First-principles data

r2SCAN+rVV10 gives the point defect $\mathrm{Zn_{Bi}}$ (site 2 of 2) in Bi2 Ge2 Te5 (R3m) (substituted fraction x = 1/8) a lattice parameter a of 4.234 Å, a lattice constant c of 54.29 Å, a ⟨d⟩ from the doped site to its 6 NNs of 3.279 Å and a ΔV$_{atom}$/V$_{atom}$ of -1.352 %.
r²SCAN gives P substituting for S in CaCu2GeS4 (I-42m) (1 in 16) a lattice parameter a of 5.956 Å, a lattice constant c of 9.143 Å, a ⟨d⟩ from the doped site to its 3 NNs of 2.241 Å and a ΔV$_{atom}$/V$_{atom}$ of -0.671 %.
r²SCAN predicts that W substituting for Mo (8-fold site) in a sheet of MoSTe (1 in 12) has a lattice parameter a of 3.371 Å, a b lattice parameter of 5.801 Å, a distance between the outermost atomic planes of 3.673 Å, a ⟨d⟩ from the doped site to its 2 NNs of 2.391 Å and a relative change in area per atom of 0.046 %.
r²SCAN gives the point defect $\mathrm{Pb_{Tl}}$ (site 2 of 2) in Co1 Ge1 O6 Tl2 (R3) (substituted fraction x = 1/8) a lattice parameter a of 5.403 Å, a lattice constant c of 13.54 Å, a ⟨d⟩ from the doped site to its 3 NNs of 2.316 Å and a ΔV$_{atom}$/V$_{atom}$ of 0.316 %.
r²SCAN predicts that B2 Cu1 O6 Sn1 (P-1) has a lattice parameter a of 4.659 Å, a b lattice parameter of 4.695 Å and a lattice constant c of 5.507 Å.
r²SCAN gives C2 Co1 La1 (Amm2) a lattice parameter a of 3.937 Å, a b lattice parameter of 4.528 Å, a lattice constant c of 6.107 Å, a ρ of 6.767 g/cm3, a mean nearest-neighbour distance of 1.876 Å and a shortest interatomic contact of 1.370 Å.
r²SCAN gives Ir substituting for Rh in K2NaRhF6 (Fm-3m) (1 in 4) a lattice parameter a of 8.344 Å, a ⟨d⟩ from the doped site to its 6 NNs of 2.005 Å and a ΔV$_{atom}$/V$_{atom}$ of 0.454 %.
r²SCAN gives Br2 Cl4 Cs2 Zr1 (C2/m) a lattice parameter a of 12.99 Å, a b lattice parameter of 7.448 Å and a lattice constant c of 6.184 Å.
PBEsol gives N substituting for O in BaVO2H (Pmmm) (1 in 12) a lattice parameter a of 3.917 Å, a b lattice parameter of 3.918 Å, a lattice constant c of 3.933 Å, a ⟨d⟩ from the doped site to its 2 NNs of 1.854 Å and a ΔV$_{atom}$/V$_{atom}$ of 0.038 %.
r²SCAN gives the point defect $\mathrm{Br_{S}}$ (site 1 of 4) in Cd1 Hg1 S1 Se1 (Cm) (substituted fraction x = 1/8) a lattice parameter a of 28.13 Å, a b lattice parameter of 4.309 Å, a lattice constant c of 7.445 Å, a ⟨d⟩ from the doped site to its 4 NNs of 2.962 Å and a ΔV$_{atom}$/V$_{atom}$ of 2.571 %.
r²SCAN gives As substituting for N in RbVN2 (Fd-3m) (1 in 16) (remark: doubtful: the cell's symmetry or starting geometry may have kept it from a lower structure) a lattice parameter a of 8.382 Å, a ⟨d⟩ from the doped site to its 2 NNs of 2.266 Å and a ΔV$_{atom}$/V$_{atom}$ of 5.075 %.
r²SCAN predicts that InAl3As3Sb (C2) has a lattice parameter a of 8.359 Å, a b lattice parameter of 11.82 Å and a lattice constant c of 4.175 Å.